At the r²SCAN molecular dynamics level, the recoil ejection of Hf from the surface of S-substituted reconstructed clean monoclinic HfO2(001), with 0.9 S per nm² on O sites (kick along the outward normal to Hf, 5 Hf-O and 1 Hf-S bonds to the surface, 0.88 Å below the highest atom, 1.06 nm² cell at 0 K) (remark: not checked against measurements; may be off, as the trajectory didn't conserve energy well) shows a minimum recoil energy for the Hf to leave as HfO2 of 14.8 eV.
At the r²SCAN molecular dynamics level, the recoil ejection of S from the surface of initially clean Mo(110) surface with S at a coverage of 7.2 × 10¹⁴ cm⁻² (S atom 0.01 Å below the topmost atom, with 4 S-Mo bonds to the surface, recoil along the outward surface normal, 0.84 nm² cell, 0 K) (remark: this method missed its lab check on differences between elements' cohesive energies) shows a critical recoil energy of 6.18 eV and a threshold recoil energy as a multiple of the removal energy without relaxation of 1.04.